First-principles data

r²SCAN run on low-density amorphous InGaZnO4 (5.53 g/cm³), O atom (bonded to 1 In, 1 Ga and 2 Zn; 3.02 Å from the defect) at an O vacancy (charge 0; the missing O was bonded to 1 Ga and 3 Zn; nearest metals Zn at 1.7 Å, Ga at 1.8 Å, Zn at 2.2 Å, Zn at 3.3 Å and Zn at 3.5 Å) (remark: not checked against measurements; a learned potential made the glass; with the core hole its sign may differ) finished: initial-state oxygen 1s core-electron binding energy minus its mean value in the film without defects = 0.62 eV, defect-induced initial-state shift in the O 1s binding energy of the same atom = -0.14 eV